DFT results

Task: estimate the MACE-MPA-0 (machine-learned potential) result for Hf4CoCu (space group C2/m) (+0.75% uniaxial strain along [010]).
Answer: volume per atom 18.3 Å3/atom

Q: What does PBE+U give for CoHfF$_6$ (space group Cmme)?
A: The volume per atom is 11.8 Å3/atom.